With r2SCAN+rVV10, we obtain for single Au atom on freestanding graphene containing a V6 pore (one missing hexagon) (where it lands) (remark: this method missed its lab check) a distance from the sheet's mid-plane of 0.00 Å.

Calculations on Y adatom on free-standing 1H-MoS2 monolayer with a MoS_6 vacancy, one Mo removed with all six nearest S (at the transition state for passing through) with r2SCAN+rVV10 yield a distance from the sheet's mid-plane of 0.00 Å, a Bader charge of Y of 1.50 e, a shortest Y-Mo distance of 3.07 Å and a deformation energy of the sheet of 0.11 eV.

Calculations on single Mg atom on freestanding monolayer 1H-MoSe2 with a V_Mo defect (where it lands) with r2SCAN+rVV10 (remark: this method missed its lab check) yield a distance from the sheet's mid-plane of 0.00 Å.

Calculations on one Ag atom on free-standing pristine monolayer h-BN, at 4% biaxial tension (at the transition state for passing through) with r2SCAN+rVV10 yield a distance from the sheet's mid-plane of 0.14 Å, a Bader charge of Ag of 0.34 e, a Hirshfeld moment of Ag of 0.24 μB, a net spin moment of 1 μB, a shortest Ag-B distance of 2.01 Å and a shortest Ag-N distance of 2.03 Å.

With r2SCAN+rVV10, we obtain for one Ag atom on free-standing monolayer 1H-WSe2 with two neighbouring empty Se columns (at the transition state for passing through) a distance from the sheet's mid-plane of 0.00 Å, a Bader charge of Ag of -0.34 e, a Hirshfeld moment of Ag of 0.08 μB, a net spin moment of 1 μB, a shortest Ag-W distance of 2.51 Å and a deformation energy of the sheet of 3.04 eV.

With r2SCAN+rVV10, we obtain for one He atom on free-standing graphene with a divacancy (in its physisorption well) a distance from the sheet's mid-plane of 2.85 Å, a lateral distance from the defect's centre of 0.07 Å, a Bader charge of He of -0.01 e, a shortest distance from the guest He to the sheet's C of 3.32 Å, a largest displacement of an atom of the sheet of 0.00 Å and a net spin moment of 0.00 μB.

Calculations on a lone W atom on free-standing graphene with a single C vacancy, strained by +2% biaxially (at the transition state for passing through) with r2SCAN+rVV10 yield a distance from the sheet's mid-plane of 0.07 Å, a Bader charge of W of 1.54 e, a Hirshfeld moment of W of 1.39 μB, a net spin moment of 2 μB, a shortest W-C distance of 1.84 Å and a deformation energy of the sheet of 2.34 eV.

Calculations on single Ga atom on free-standing ML 1T-PtS2 with a top-bottom S vacancy pair at the shortest possible separation (at the transition state for passing through) with r2SCAN+rVV10 yield a distance from the sheet's mid-plane of 0.79 Å, a Bader charge of Ga of 0.86 e, a Hirshfeld moment of Ga of 0.01 μB, a net spin moment of 1 μB, a shortest Ga-Pt distance of 2.34 Å and a shortest Ga-S distance of 2.38 Å.

With r2SCAN+rVV10, we obtain for one C atom on free-standing graphene with a single C vacancy (where it lands) a distance from the sheet's mid-plane of 0.00 Å, a magnetic moment in the PAW sphere of C of 0.00 μB, a shortest distance from the guest C to the sheet's C of 1.42 Å, a largest displacement of an atom of the sheet of 0.20 Å and a net spin moment of 0.00 μB.

With r2SCAN+rVV10, we obtain for single-atom Cr on a free-standing graphene monolayer with a C divacancy (at the transition state for passing through) a distance from the sheet's mid-plane of 0.00 Å, a Bader charge of Cr of 1.38 e, a Hirshfeld moment of Cr of 2.35 μB, a net spin moment of 2 μB, a shortest Cr-C distance of 1.83 Å and a deformation energy of the sheet of 2.42 eV.

Calculations on one Sn atom on free-standing monolayer 1H-MoS2 with two S vacancies, one in each face and as close as they can be (at the transition state for passing through) with r2SCAN+rVV10 (remark: the top is a crossing of two electronic states) yield a distance from the sheet's mid-plane of 0.74 Å, a Bader charge of Sn of 0.17 e, a shortest Sn-Mo distance of 2.54 Å and a deformation energy of the sheet of 4.83 eV.

With r2SCAN+rVV10, we obtain for one K atom on suspended single-layer 1H-MoS2 with two adjacent S2 double vacancies, each an empty column (at the transition state for passing through) a distance from the sheet's mid-plane of 0.00 Å, a Bader charge of K of 0.62 e, a Hirshfeld moment of K of 0.06 μB, a net spin moment of 1 μB, a shortest K-Mo distance of 2.34 Å and a shortest K-S distance of 2.95 Å.

Calculations on free-standing monolayer 1H-MoS2 with a 21.8°, Mo-Mo-bonded 5-7 tilt boundary and one adsorbed In atom (at the transition state for passing through) with r2SCAN+rVV10 yield a distance from the sheet's mid-plane of 0.00 Å, a Bader charge of In of 0.57 e, a Hirshfeld moment of In of 0.00 μB, a net spin moment of 1 μB, a shortest In-S distance of 2.47 Å and a shortest In-Mo distance of 2.51 Å.

With r2SCAN+rVV10, we obtain for single Ag atom on freestanding graphene containing a V6 pore (one missing hexagon) (where it lands) (remark: this method missed its lab check) a distance from the sheet's mid-plane of 0.00 Å.

With r2SCAN+rVV10, we obtain for Hf adatom (single atom) on defect-free freestanding graphene (at the transition state for passing through) a distance from the sheet's mid-plane of 0.50 Å, a Bader charge of Hf of 2.10 e, a shortest Hf-C distance of 2.01 Å and a deformation energy of the sheet of 13.82 eV.

Calculations on Ta adatom on free-standing 1H-MoSe2 monolayer with a MoSe_6 vacancy, one Mo removed with all six nearest Se (where it lands) with r2SCAN+rVV10 (remark: this method missed its lab check) yield a distance from the sheet's mid-plane of 0.61 Å.